DFT results

With r2SCAN+rVV10, we obtain for the TlBrF (1 1 0) surface (Pm) (remark: may be polar) a specific surface energy of 0.3 J/m².
With r2SCAN, we obtain for the NaCaBi2 (1 0 0) surface (P4/mmm) a specific surface energy of 0.4 J/m².
With r2SCAN, we obtain for the Mg3Zn3Ga8 (1 2 1) surface (Immm) a specific surface energy of 0.7 J/m².
With r2SCAN+rVV10, we obtain for the LaPt4Ga6 (10-11) surface (P-6m2) a specific surface energy of 1.4 J/m².
With r2SCAN, we obtain for the Ba3CdNb2O9 (01-12) surface (P-3m1) a specific surface energy of 0.8 J/m².
With r2SCAN, we obtain for the Zr3Pt4 (4-3-11) surface (R-3) (remark: perhaps lowered by a distortion) a specific surface energy of 1.7 J/m².
With r2SCAN, we obtain for the La2GaN3 (1 1 -1) surface (C2/c) a specific surface energy of 1.2 J/m².
Calculations on the (101) surface of Ba2GaN (Pnma) with r2SCAN yield a specific surface energy of 0.5 J/m².
With RPBE, we obtain for the (10-11) surface of PdAu (R-3m) a specific surface energy of 1.0 J/m².
Calculations on the BaSrTi2O6 (1 1 0) surface (I4mm) with r2SCAN yield a specific surface energy of 1.2 J/m².
With r2SCAN, we obtain for the Y4TeS2 (10-17) surface (R-3m) a specific surface energy of 0.7 J/m².
Calculations on the GaAl7Si16O40(O2)4 (0 1 0) surface (P1) with r2SCAN+rVV10 yield a specific surface energy of 0.1 J/m².
With r2SCAN, we obtain for the orthorhombic Y3Ge5 (0 1 0) surface a specific surface energy of 0.8 J/m².
Calculations on the Gd2ZrO5 (2 1 0) surface (Pnma) with r2SCAN yield a specific surface energy of 0.9 J/m².
Calculations on the (0001) surface of PmAg3Te3 (R-3) with r2SCAN yield a specific surface energy of 0.4 J/m².
Calculations on the Sr6Al7O16 (3 1 0) surface (I-43d) with r2SCAN yield a specific surface energy of 1.1 J/m².